Within r2SCAN, Zn2AuCa2 (space group Immm, orthorhombic) is found to have a min. optical phonon freq. at Γ (imag. as negative) of 62.19 cm-1, an electron-phonon coupling strength λ of 0.412 and an electron mean free path at 300 K of 7.330 nm.

HfCd2O4 (space group C2/m, monoclinic) (ε_biax = +2.25% in the (001) plane) was studied in HSE06, where its V/N equals 15 A^3/atom.

Within HSE06, Rb3TeH (space group Pm-3m) is found to have a calculated minimum direct band gap of 3.449 eV.

Si3GeSn2 (space group P3m1, trigonal) (ε_biax = -0.75% in the (0001) plane) was studied in PBEsol, where its DOS near EF (about ±0.2 eV) equals 0.026 states/eV per atom, its strain-induced change in total energy equals 1.310 meV atom⁻¹ and its avg. in-plane stress (+ = tension) equals -1.130 GPa.

Within r2SCAN+SOC, Rh3Pt (space group Pmm2, orthorhombic) (constrained to the PtAu3 lattice) is found to have a calculated Eg of 0.0 eV.

Within rSCAN, VTiCSi (space group P-3m1, trigonal) is found to have a calculated Eg of 0.0 eV.

Within r2SCAN+SOC, Mg2Hg2S3Se (space group Pmm2, orthorhombic) is found to have a hole conductivity effective mass (directional harmonic mean) of 0.407 m₀.

Ca2Rh3P (space group R-3m) was studied in PET-OMAD-S (machine-learned potential), where its bulk elastic modulus equals 128 GPa.

NiV5 (space group Cmmm, orthorhombic) (at 1.5 gigapascals) was studied in MEAM (force field) (remark: without LO-TO splitting), where its ω_max(Γ) equals 332 cm-1.

Zn3STe2 (space group P6_3mc, hexagonal) was studied in r2SCAN+SOC, where its V/N equals 26 A^3/atom.

Within HSE06, YLiS2 (space group R-3m, rhombohedral) is found to have a calculated minimum direct band gap of 3.993 eV.

PdCuIn2 (space group P4/mmm) was studied in LDA, where its DOS near EF (about ±0.2 eV) equals 0.279 states/eV per atom and its mean carrier speed at the Fermi energy equals 9.589 10⁵ m/s.

Within r2SCAN, Ba2NI (space group P6_3/mmc, hexagonal) (at 0.5 gigapascals) is found to have a V/N of 32 A^3/atom.

Within HSE06, Zn2YGe (space group P4/mmm, tetragonal) (ε_biax = +2.4% in the (001) plane) is found to have a calculated Eg of 0.0 eV.

Within r2SCAN, AcSBr (space group P4/nmm, tetragonal) is found to have a V/N of 32 A^3/atom.

Within MACE-MPA-0 (machine-learned potential), RhTiZr2 (space group P4/mmm, tetragonal) is found to have a polycrystalline shear modulus in the Voigt-Reuss-Hill approximation of 38.89 GPa, an aggregate Young's modulus Y (VRH) of 106.2 GPa, an elastic stiffness c11 of 197.8 GPa, an elastic stiffness c12 of 111.2 GPa, an elastic stiffness c13 of 105.7 GPa and an elastic stiffness c33 of 151.2 GPa.